ScFeSi, slab cut parallel to the (100) plane, ≈10-Å-thick layer, indices in the ordered crystal's lattice basis by PBEsol -> theoretical E_gap 0.00 eV
Hf3TiBi4 (Pmmn) by HSE06+D3(BJ) (remark: doubtful: it includes the strain energy of another functional's geometry) -> formation energy per atom -0.24 eV per atom
Heusler MnFe2Al, substitutional cobalt on the manganese site, 1 of 8 replaced by SevenNet-l3i5 (machine-learned potential) (remark: not the ground state) -> substitutional energy 0.21 eV
tetragonal V8Ru (I4/mmm, #139), (1 0 1) face, 5.6 Å thick film by HSE06 (remark: doubtful: it includes the strain energy of another functional's geometry) -> surface formation energy 3.07 J/m²
monoclinic Ca2Cu7Al3 (P2/m, #10), neutral aluminum-on-copper antisite defect (site 1 of 5), 24-site supercell by LDA -> average DOS within approximately ±0.4 eV of the Fermi level 0.429 states/eV per atom
trigonal Fe6Co5Ni (P-3m1, #164) by r2SCAN (remark: without LO-TO splitting) -> highest phonon wavenumber at q = 0 (without LO–TO splitting) 281 1/cm
rhombohedral Li2CaMgCl6 (R3, #146), substitutional silver on the magnesium site, 1 of 4 replaced by PET-OMat-S (machine-learned potential) -> substitutional energy 4.19 eV
triclinic La6PtSe3S2 (P-1, #2), neutral platinum-on-sulfur antisite defect, supercell size: 36 atoms, reference: pure elements by HSE06 (remark: doubtful: it includes the strain energy of another functional's geometry) -> E_f 2.51 eV
KRhSe2 (P-3m1) by HSE06 -> theoretical E_gap 1.81 eV
Zr2Ti3Ge4 (P21/c) by PBEsol (remark: without LO-TO splitting) -> highest phonon wavenumber at q = 0 (without LO–TO splitting) 321 1/cm
tetragonal Hf2IrCo2 (P4/mbm, #127), (1 0 0) face, 9.9 Å thick film by PBEsol -> E_vac − E_F 3.67 eV
monoclinic Nb2O2F3 (C2/c, #15), (0 0 1) face, 13.4 Å thick film by SOGGA -> E_vac − E_F 4.12 eV